Calculated properties

Task: estimate the RPBE//r²SCAN+rVV10 result for the reaction Cl(g) → Cl(surface) on Cl-covered Au(100) at a coverage of 11.9 Cl atoms/nm², starting from the clean surface (1.34 nm² cell) (remark: r2SCAN+rVV10 missed its lab check; a rebuilt layer, which a real surface needn't reach).
Answer: mean energy of reaction for building up this coverage from zero -1.77 eV

Q: What does RPBE//r²SCAN+rVV10 give for the reaction H2O(g) → O(surface) + H2(g) on O-covered Rh(111) at a coverage of 5.4 O atoms/nm², starting from the clean surface (0.75 nm² cell) (remark: r2SCAN+rVV10 missed its lab check; r2SCAN+rVV10's magnetism here may be an artefact)?
A: The mean energy of reaction for building up this coverage from zero is 0.77 eV.